{"compound": "Sc-Be-Zn-Al compound Sc₃BeZn₂Al₃", "space_group": "C2/m", "method": "DFT (r2SCAN)", "calculated bandgap [eV]": 0.00}
{"compound": "Rb₂CoO₃ (rubidium cobalt oxide)", "space_group": "Cmcm", "method": "DFT (PBE)", "maximum local magnetic moment [Bohr magnetons]": 2.47, "saturation magnetisation μ_0M_s [T]": 0.00, "energetic preference for ferromagnetism over the lowest-lying alternative ordering [meV per magnetic atom]": -235}
{"compound": "ScBeSi (scandium beryllium silicide)", "space_group": "P-62m", "method": "DFT (r2SCAN)", "G [GPa]": 48, "elastic modulus (E) [GPa]": 124}
{"compound": "KInCr₂F₆ (potassium indium chromium fluoride)", "space_group": "I422", "method": "r2SCAN+U", "total magnetic moment per atom [μB/atom]": 0.00}
{"compound": "CrTaO2(OH)4", "space_group": "P1", "method": "DFT (r2SCAN)", "volume per atom [A^3/atom]": 9.0}
{"compound": "SrLaMnO₄ (strontium lanthanum manganese oxide)", "space_group": "I4mm", "method": "DFT (r2SCAN)", "remark": "the magnetic order is undecided", "total magnetic moment per atom [μB/atom]": 0.57}
{"compound": "RbAgF₄ (rubidium silver fluoride)", "space_group": "I4/mcm", "method": "PBE0", "E_f [eV per atom]": -1.76}
{"compound": "half-Heusler DyAuSn", "method": "DFT (r2SCAN)", "density ρ [g/cm^3]": 10.67, "signed distance to the hull of all other phases (positive above) [meV/atom]": -181}